Computed values

We ran r2SCAN meta-GGA on AgSiY (Pnma, orthorhombic) and found that its lattice parameter a is 7.134 Å, its b-axis lattice constant is 4.210 Å, its c lattice constant is 8.012 Å, its crystal density is 6.207 g/cc, its mean nearest-neighbour distance is 2.744 Å and its shortest nearest-neighbor distance is 2.641 Å.
When the (110) surface of AuGeP2 (I-42d) (3.9 Å film) is calculated with r²SCAN+SOC, the workfunction is 5.2 eV.
When a neutral vacant ytterbium site in cubic Laves phase Fe2Yb (24-atom cell) is calculated with PBEsol+SOC (remark: 4f moments left out), the net spin magnetisation per cell is 35.6 Bohr magnetons, the maximum site-projected spin moment is 2.322 Bohr magnetons and the largest absolute orbital contribution to an atom's magnetic moment is 0.057 Bohr magnetons.
When a (001)-cut slab of Ag3Au4In2 (about 8 Å thick (on the ordered crystal's own axes)) is calculated with HSE06 hybrid DFT, the computed band gap Eg is 0.0 eV.
We ran PET-OMat-S (machine-learned potential) on NiPt5(10-10) surface (P-62m, hexagonal) (16.3 Å film) and found that its surface energy σ is 1.9 J/m².
We ran HSE06 hybrid DFT on the (10-10) surface of TiPdIn (P63/mmc) (12.0 Å film) (remark: doubtful: it includes the strain energy of another functional's geometry) and found that its surface energy σ is 1.8 J/m².
We ran HISS on a neutral gallium-on-aluminum antisite defect (next to 1 N) in Al3As5Ga3N (Pm, monoclinic) (24-atom cell) and found that its N(E) within ~0.4 eV of EF is 0.003 states/eV per atom.
We ran r2SCAN meta-GGA on Ru4V5W(110) surface (P4/mmm, tetragonal) (6.3 Å film) and found that its N(E) within ~0.2 eV of EF is 0.888 states/eV per atom.
We ran AM05 on Ag3Al(11-20) surface (P-6m2, hexagonal) (7.2 Å film) (remark: doubtful: it includes the strain energy of another functional's geometry) and found that its surface energy σ is 1.3 J/m².
We ran WC on BMgRh3 (Pm-3m, cubic) and found that its N(E) within ~0.4 eV of EF is 0.837 states/eV per atom.
We ran DFT (PBEsol) on FeNb6Sn2 (P31m, trigonal) and found that its N(E) within ~0.4 eV of EF is 0.796 states/eV per atom.
We ran r2SCAN meta-GGA on P substituting for S in Ta2NbIn2S6 (C2) (1 in 18) (remark: doubtful: it includes the strain energy of another functional's geometry) and found that its ΔE_sub is 1.6 eV.
We ran GFN1-xTB (tight binding) on Pb10SSe8Te (P-1, triclinic) and found that its B0 is 94 GPa.
We ran HSE06 hybrid DFT on a gallium dopant on a silicon site in β-zirconium monosilicide (1 in 12) and found that its ΔE_sub is 0.3 eV.
We ran DFT-LDA on Ag2S2SeTe(010) surface (Cmc21, orthorhombic) (8.4 Å film) and found that its EA is 4.3 eV.
We ran MACE-MPA-0 (machine-learned potential) on Al2CoRh (P4/mmm, tetragonal) and found that its E_form is -0.8 eV per atom.
We ran DFT (PBEsol) on Fe2Co3Ni3B4 (Amm2) and found that its total magnetic moment per atom is 0.6 Bohr magnetons per atom.
We ran HSE06 hybrid DFT on a neutral silicon-on-germanium antisite defect (site 8 of 8) in Ge8Si3Sn (Pm, monoclinic) (24-atom cell, from the pure elements) (remark: doubtful: it includes the strain energy of another functional's geometry) and found that its formation energy E_f is 0.0 eV.
When inverse Heusler CoMn2Sb(110) surface (4.2 Å film) is calculated with vdW-DF-cx, the N(E) within ~0.2 eV of EF is 0.887 states/eV per atom, the spin polarization near the Fermi level is -13.76 % and the maximum site-projected spin moment is 3.634 Bohr magnetons.
When a nanosheet of HfSSe3Ti (Pm, monoclinic) (1 layer) is calculated with N12 (remark: doubtful: it includes the strain energy of another functional's geometry), the E_form is -1.2 eV per atom.
When a neutral silver-on-calcium antisite defect in AgCa2Ga6Sn (P-4m2, tetragonal) (30-atom cell) is calculated with DFT (PBEsol), the N(E) within ~0.4 eV of EF is 0.266 states/eV per atom.
We ran DD-r²SCANH on CdLi4N2 (C2/m, monoclinic) and found that its absorption edge at α = 10 μm⁻¹ is 3.023 eV, its reflectance at 589 nm is 21.59 %, its 589 nm refractive index is 2.736, its Im(ñ) at 589 nm is 0.000, its 193 nm refractive index is 1.763 and its Im(ñ) at 193 nm is 1.731.
We ran r2SCAN meta-GGA on Ru3V(10-10) surface (P63/mmc, hexagonal) (14.0 Å film) and found that its mean nearest-neighbour distance is 2.581 Å, its geometric slab thickness excluding atomic radii is 12.28 Å and its shortest nearest-neighbor distance is 2.531 Å.
We ran DFT-LDA on AgSnBi (I4mm) and found that its volume is 24 Å^3/atom.